1. GeS2 [Pa-3], on the lattice of SnS2: optB88-vdW lowest optical phonon at the zone centre (negative if imaginary) -80.74 cm⁻¹
2. SnS, sheet, +3% biaxial strain in its plane: LDA lowest optical phonon at the zone centre (negative if imaginary) 49.42 cm⁻¹
3. SnCdSSe [R3m], at the lattice parameters of SnGeSSe: PBEsol (remark: doubtful: it relaxed to a cell whose proportions differ from the given one's by over 8%) lowest optical phonon at the zone centre (negative if imaginary) 74.83 cm⁻¹
4. Pb₃CdSeTe₃ [Pmmm], [010] axis strained uniaxially by -3.6%: PBEsol lowest optical phonon at the zone centre (negative if imaginary) 18.15 cm⁻¹